AlSb in F-43m, -0.8% uniaxial strain along [110]
functional: LDA
calculated energy gap: 1.1 eV
experimental value: unstrained AlSb (zincblende, F-43m): band gap 1.65 eV

sodium bromide in Fm-3m, cell parameters taken from NaCl
functional: GGA-PBE
conduction-band effective mass: 0.30 m_0